Calculated properties

At the MS2 level, the Ta-Ni-Al compound TaNi2Al3 (space group P4/mmm, No. 123) shows an electronic density of states near the Fermi level (within about 0.2 eV) of 0.380 states/eV per atom.
At the MS1 level, BaSrCu3O5 (space group Amm2) (-2% biaxial strain in the (001) plane) shows an electronic density of states near the Fermi level (within about 0.2 eV) of 0.309 states/eV per atom.
According to HSE, the Mg-Ni-Ag compound Mg2NiAg (space group Fm-3m, No. 225) has an electronic density of states near the Fermi level (within about 0.2 eV) of 0.339 states/eV per atom and a mean Fermi velocity ⟨vF⟩ of 10.29 10⁵ m/s.
At the LDA level, the W-Rh compound W3Rh5 (space group Amm2, No. 38) (at 6 GPa) shows an electronic density of states near the Fermi level (within about 0.2 eV) of 0.782 states/eV per atom.
At the GGA-PBEsol level, Au2CdZn (space group P4/mmm) shows an electronic density of states near the Fermi level (within about 0.2 eV) of 0.239 states/eV per atom.
At the r²SCAN level, C2Si2TiW3 (space group P3m1, No. 156) shows an electronic density of states near the Fermi level (within about 0.2 eV) of 0.416 states/eV per atom.
According to HSE, Zr2CoSi2 (zirconium cobalt silicide) (space group Immm, No. 71) (on the lattice of Zr2PdSi2) has an electronic density of states near the Fermi level (within about 0.2 eV) of 0.440 states/eV per atom.
According to BEEF-vdW, HfTaRh6 (space group P4/mmm) has an electronic density of states near the Fermi level (within about 0.2 eV) of 0.710 states/eV per atom.